First-principles data

Q: What does r2SCAN+rVV10 give for a surface Pt atom (bonded to 9 Pt, and to N of the adsorbate; 0.2 Å above the adsorbate-free surface's top heavy atom; one of 2 alike) beside the adsorbed product of the step SiMe3(NMe2) → SiMe3* + NMe2* on bare Pt(111) slab (at a coverage of 0.94/nm²) (remark: the program warned about the relaxation's electronic state; the product may have lower forms)?
A: The min. Pt-Pt bond distance is 2.76 Å, the longest Pt–Pt bond length is 2.97 Å and the d(Pt–N_ads) is 2.13 Å.